Calculated properties

the gas-phase protolysis Cu(Me-amd) + CH3OH → Cu(CH3O) + HMe-amd, HMe-amd: N,N'-dimethylacetamidine, Me-amd: N,N'-dimethylacetamidinate | collision-limit rate theory on ωB97M-V//ωB97X-D3(BJ) (remark: this method missed its lab check on rates; no saddle was found, and the real rate may be far lower; the pair may be trapped as a complex) | upper bound on log10(k∞/cm³ molecule⁻¹ s⁻¹) at 100 °C: -16.2 | upper bound on log10(k∞/cm³ molecule⁻¹ s⁻¹) at 200 °C: -14.6 | upper bound on log10(k∞/cm³ molecule⁻¹ s⁻¹) at 300 °C: -13.5 | upper bound on log10(k∞/cm³ molecule⁻¹ s⁻¹) at 400 °C: -12.7
fourth transition state in the aqueous cleavage of the Si-O bond of SiF3-OSi(OH)3 (a cluster model of SiO2) by OH⁻ with N(CH3)4⁺, 3 further explicit waters, etchant at 1 mol/L, its parts already together, associative path; at this point: Si-O breaks | ωB97M-V/SMD//B3LYP-D4 (remark: the vibrations don't confirm a saddle) | Si-O WBO (bond to leaving group): 0.12 | IAO partial charge of the central Si: 1.97 e | leaving O atom charge (IAO): -0.90 e
gaseous B(CO)⁻, triplet, anion of: carbonylboron | ωB97X-D3(BJ) | Hirshfeld charge on B: -0.56 e | total Hirshfeld charge of the carbon monoxide ligand: -0.44 e | Hirshfeld atomic spin population of boron: 0.86 | Hirshfeld ρs(CO ligand): 1.14
t-ZrO2 (001) slab in vacuum (P42/nmc, 2 cation layers), Miller indices referred to a 3.6 × 3.6 × 5.2 Å cell, clean surface | r²SCAN on r²SCAN+rVV10 geometries (remark: not checked against measurements) | surface energy σ (mean of both faces): 1.29 J/m2 | ΔE vs. bulk monoclinic (P21/c): 1120.1 meV per cation | energy of the parent bulk crystal relative to the bulk monoclinic (P21/c) phase: 79.8 meV per cation | absolute difference in E_vac between the top and bottom surfaces: 0.00 eV
cubic nickel monoaluminide (Pm-3m), relaxed [100] tensile loading at a fixed hydrostatic pressure of 4 GPa, with the pressurized crystal as the stress and strain reference | r²SCAN (remark: not checked against measurements; approximate; only a few wavevectors were tested) | ideal strength (true stress, limited by elastic instability): 32.4 GPa | tensile ε_eng at instability onset: 37.6 %
extra zinc atom in amorphous SiOₓ where x = 1.5, net charge 0, mean of the cells | r²SCAN (remark: the glass is a bond-switching model) | total magnetisation at the starting point of the migration path: 0 Bohr magnetons | d_min(Zn–X), X = any atom, migration initial state: 2.96 angstrom | deformation energy of the glass, initial site of the hop: 0.04 eV
TaP (I41md) | r²SCAN+rVV10//rev-vdW-DF2 (remark: not checked against measurements) | formation free energy at 200 °C with harmonic phonons, referenced to solid Ta and black phosphorus: -1.005 eV atom⁻¹ | formation free energy at 300 °C with harmonic phonons, referenced to solid Ta and black phosphorus: -0.996 eV atom⁻¹ | formation free energy at 400 °C with harmonic phonons, referenced to solid Ta and black phosphorus: -0.988 eV atom⁻¹
zinc-blende InAs (F-43m), Ta on In's site, with the pure elements as reservoirs | r²SCAN+rVV10 with HSE06 band edges (remark: not checked against measurements) | formation energy (EF = Eg/2): 1.38 eV | thermodynamically stable charge state at EF = E_VBM + Eg/2: 2 e
the gas-phase dissociative electron attachment e⁻ + WF3Cl → WF3⁻ + Cl | PBE0-D3(BJ)//ωB97X-D3(BJ) (remark: not checked against measurements; a ground state's spin is unsure) | thermodynamic threshold (T = 0 K): 2.62 eV
amorphous SiO2 with 4.1×10¹⁴ OH/cm², reaction [C2F3O2]* + Ru(tmm)(CO)3 → [C2F3O2]Ru(tmm)(CO)2* + CO (Ru(tmm)(CO)3 = tricarbonyl(trimethylenemethane)ruthenium) at a full inhibitor layer of CF3COOH (bound by CF3COOH + OH* → C2O2F3* + H2O; 3.4 per nm²), 10 Pa gas pressure, 1.45 nm² cell | transition-state theory on r²SCAN+rVV10 (remark: not checked against measurements; an unconfirmed saddle; one patch of a glass that a learned potential made; the slab has a lower form; with estimated vibrations) | Arrhenius parameter Ea for the rate constant from the adsorbed state at 250 °C: 1.94 eV | lg(A/s⁻¹) for the forward reaction of the adsorbed reactant, T = 250 °C: 11.9 | log10(k/s⁻¹) from the adsorbed state at 250 °C: -6.8 | log10 of the back-reaction rate constant in s⁻¹ at 250 °C: 7.9 | log10 of the probability of reaction per gas-surface collision at 250 °C: -19.3
bare CoSi2(111) slab whose topmost trilayer is Si–Co–Si, C atom (bonded to 3 H and C) of intact adsorbed BuSH, coverage = 0.91/nm2 | r²SCAN on r²SCAN+rVV10 geometries | Bader atomic charge q(C) in the electronic ground state: 0.01 e
wurtzite BeO with Zn on 8.33% of the cation sites, stress-free, one quasi-random Be44Zn4O48 cell | r²SCAN+rVV10 | average Born effective charge of Be perpendicular to the c axis: 1.83 e | Z*33(Be), mean, with axis 3 along c: 1.88 e | average Born effective charge of Zn perpendicular to the c axis: 1.87 e | Z*33(Zn), mean, with axis 3 along c: 1.98 e | average Born effective charge of O perpendicular to the c axis: -1.83 e | Z*33(O), mean, with axis 3 along c: -1.89 e